We ran rev-vdW-DF2 on the reaction Si3H8* → SiH3SiH2SiH2* + H* on Si-terminated NbSi2(10-12) precovered with 7.8 CH3 per nm² (1.53 nm² cell) (remark: not checked against measurements; the surface itself rearranges; it may split as it lands; an adsorbed state may be short-lived; may include a further rebuilding of the surface) and found that its surface reaction energy ΔE, each adsorbate in its own cell is -0.31 eV. We ran r²SCAN+rVV10//rev-vdW-DF2 on the reaction Al(CH3CH(CH2)CH3)(acac)* → Al(CH3CH(CH2)CH3)* + acac* on Al/Cu-terminated θ-CuAl2(101) (acac: acetylacetonate) (remark: this method puts whole depositions too far uphill) and found that its surface reaction energy ΔE, each adsorbate in its own cell is 0.69 eV. When the CH3OH* fragmentation step giving CH3* + OH* on an Rh(100) slab is calculated with r²SCAN+rVV10//rev-vdW-DF2 (remark: not checked against measurements), the surface reaction energy ΔE, each adsorbate in its own cell is -0.75 eV. When CH3OH* → CH2OH* + H* on acac-precovered Ir(211) (1.6 acac/nm²) (1.82 nm² cell, acac: acetylacetonate) is calculated with rev-vdW-DF2 (remark: not checked against measurements; the layer has a lower arrangement that the search missed; the search may have missed a lower arrangement of the layer), the surface reaction energy ΔE, each adsorbate in its own cell is -0.55 eV. When CH3CH2OH* → CH3CHOH* + H* on Ru(0001) already carrying 5.9 × 10¹⁴ CH3/cm² (1.02 nm² cell) is calculated with r²SCAN+rVV10//rev-vdW-DF2 (remark: not checked against measurements), the surface reaction energy ΔE, each adsorbate in its own cell is -0.08 eV. When the etch step F2(g) → F (on a further Ge) + F (on the site's own Ge), with none of the surface's bonds parted, though Ge-Ge is stretched to 3.0 Å (the first reaction of F2 near the Ge-Ge back bond of (*Ge)2GeF2; once the site has reacted with 1 HF) on dimerized Ge(100)-(2×1) with one terminal Ge-H bond per dimer atom (1.28 nm² cell) is calculated with RPBE//r²SCAN+rVV10 (remark: not checked against measurements), the ΔE (separated reactants → product) is -4.09 eV. We ran r²SCAN+rVV10//rev-vdW-DF2 on the surface reaction CH2C(O)CCHCHC_ads → CHC(O)CCHCHC_ads + H_ads on single-crystal Pt(111) (remark: not checked against measurements) and found that its surface reaction energy ΔE, each adsorbate in its own cell is -0.05 eV. We ran rev-vdW-DF2 on the reaction Zr(N(CH3)2)3(Cp)* + H* → Zr(N(CH3)2)3* + CpH* on Al-terminated D023-ZrAl3(110) (remark: this method puts whole depositions too far uphill) and found that its surface reaction energy ΔE, each adsorbate in its own cell is -0.50 eV. When the reaction Al(N(CH3)2)2(dmap)* → Al(N(CH3)2)2* + dmap* on Al-terminated Ni2Al3(10-11) (dmap: 1-dimethylamino-2-propoxide) is calculated with RPBE//rev-vdW-DF2 (remark: this method puts whole depositions too far uphill), the surface reaction energy ΔE, each adsorbate in its own cell is -0.22 eV. When the reaction Ni(dmap)2* → Ni(dmap)* + dmap* on Ni/Si-terminated NiSi(111) precovered with 10.4 O per nm² (1.54 nm² cell, dmap: 1-dimethylamino-2-propoxide) is calculated with r²SCAN+rVV10//rev-vdW-DF2 (remark: this method puts whole depositions too far uphill; the surface itself rearranges; the layer rearranges into a lower form than its reference; an adsorbed state may be short-lived; the layer has a lower arrangement that the search missed; may include a further rebuilding of the surface), the surface reaction energy ΔE, each adsorbate in its own cell is -3.24 eV. We ran HSE06-D3(BJ)//r²SCAN+rVV10 with a ωB97M-V cluster correction on the reaction O-H* + O-SiH3* → (O)2SiH2* + H2 (later ligand exchange; following O-H* + SiH3(NiPr2) → O-SiH3* + HNiPr2; the grafted Si is bonded to one O of the surface) on low-cristobalite SiO2(101) carrying 4.9 single (Q³) SiOH groups per 100 Å² (1.63 nm² cell) (remark: not checked against measurements) and found that its reaction energy to the separated products is -0.61 eV, its reaction energy excluding product desorption is -0.67 eV and its energy change on desorption of the product molecule (adsorbed → gas) is 0.06 eV. When the etch step *OH + *OH → *O + H2O(g) (H2O forming from OH and a neighbouring OH; once the site has reacted with 2 HF) on adsorbate-free amorphous Al2O3 (at a site with one O that starts bonded to H at 0.97, Al at 1.86 and Al at 1.87 Å, whose 0.97 Å bond breaks, 1.11 nm² cell) is calculated with r²SCAN+rVV10 (remark: not checked against measurements; one patch of a glass that a learned potential made; the initial surface may have a lower form), the ΔE_rxn (to separated products) is 1.77 eV and the energy of reaction to the adsorbed products, before desorption is 1.27 eV. When the reaction Se-Se + H2O → Se-OH + H-Se of one molecule with one Se-Se bond in As2Se3 with an amorphous structure (at one 2.46 Å bond picked for a low transition state, with the attacked Se bonded to 1 As and 1 Se, and the leaving Se to 1 As and 1 Se at an angle of 80° to the bond) is calculated with r²SCAN on r²SCAN+rVV10 geometries (remark: the same calculation in r2SCAN+rVV10 missed its lab check on reaction energies; a learned potential made the glass), the E(product) − E(empty glass) − E(free molecule) is 1.21 eV. We ran r²SCAN+rVV10//rev-vdW-DF2 on the reaction CH3NH* → CH3* + NH* on Al/Cu-terminated η2-CuAl(001) (axes b < c < a) (remark: not checked against measurements) and found that its surface reaction energy ΔE, each adsorbate in its own cell is 0.05 eV. We ran RPBE//rev-vdW-DF2 on the reaction AlH(CH3)2* → AlH(CH3)* + CH3* on Al/Sc-terminated Al3Sc(111) precovered with 10.3 Sc per nm² (1.16 nm² cell) (remark: this method puts whole depositions too far uphill; the program warned about an electronic state; it may split as it lands; an adsorbed state may be short-lived) and found that its surface reaction energy ΔE, each adsorbate in its own cell is 0.02 eV. We ran HSE06-D3(BJ)//r²SCAN+rVV10 on the etch step (*Si)3CH + NF2(g) → (*Si)3C• + NHF2(g) (NF2• taking H) on 4H-SiC(000-1) with a single hydrogen atom chemisorbed on each first-layer C atom (0.98 nm² cell) (remark: not checked against measurements; on the hexagonally stacked one of this polytype's two terraces) and found that its overall reaction energy (isolated reactants to isolated products) is 1.14 eV.